Simulation summary

monoclinic Zn₂Ca₂As₃ (No. 12), 300 K by r²SCAN -> median velocity of phonons carrying heat along the best-conducting direction 1.7 km s⁻¹, median τph (heat carriers, highest-κ direction) 6.0 ps
orthorhombic AuCsS (No. 63), 300 K by r2SCAN+rVV10 -> median velocity of phonons carrying heat along the best-conducting direction 1.7 km s⁻¹, median τph (heat carriers, highest-κ direction) 7.2 ps
VO(PO4) (P4/n), at 600 K by r2SCAN+rVV10 -> median group velocity vg of the heat carriers in the most thermally resistive direction 1.9 km s⁻¹, median relaxation time τ of the heat carriers in the most thermally resistive direction 5.6 ps
Ba2Ca2BiAsO (I4mm), at 300 K by r2SCAN+rVV10 -> median velocity of phonons carrying heat along the best-conducting direction 1.9 km s⁻¹, median τph (heat carriers, highest-κ direction) 13 ps
Cr2SiO4 (Fddd), at 600 K by r2SCAN+U -> median group velocity vg of the heat carriers in the most thermally resistive direction 2.2 km s⁻¹, median relaxation time τ of the heat carriers in the most thermally resistive direction 5.9 ps
orthorhombic Y₄O₄S₃ (No. 38), 600 K by r²SCAN -> median group velocity vg of the heat carriers in the most thermally resistive direction 2.4 km s⁻¹, median relaxation time τ of the heat carriers in the most thermally resistive direction 8.6 ps
orthorhombic CoHoCsSe₃ (No. 63), 300 K by r2SCAN+rVV10 -> median group velocity vg of the heat carriers in the most thermally resistive direction 0.98 km s⁻¹, median relaxation time τ of the heat carriers in the most thermally resistive direction 18 ps
triclinic KAuI₄O₁₂ (No. 1), 300 K by r²SCAN -> median velocity of phonons carrying heat along the best-conducting direction 1.5 km s⁻¹, median τph (heat carriers, highest-κ direction) 5.7 ps
CaFe2O4-type Gd₂BaO₄, 600 K by r²SCAN -> median velocity of phonons carrying heat along the best-conducting direction 1.9 km s⁻¹, median τph (heat carriers, highest-κ direction) 2.6 ps
orthorhombic SbSBr (No. 62), 300 K by r2SCAN+rVV10 -> median group velocity vg of the heat carriers in the most thermally resistive direction 1.0 km s⁻¹, median relaxation time τ of the heat carriers in the most thermally resistive direction 10 ps
trigonal HfSrTeO₆ (No. 163), 600 K by r²SCAN -> median group velocity vg of the heat carriers in the most thermally resistive direction 1.5 km s⁻¹, median relaxation time τ of the heat carriers in the most thermally resistive direction 7.0 ps
AgGa5Se8 (P-42m), at 300 K by r2SCAN+rVV10 -> median group velocity vg of the heat carriers in the most thermally resistive direction 1.5 km s⁻¹, median relaxation time τ of the heat carriers in the most thermally resistive direction 80 ps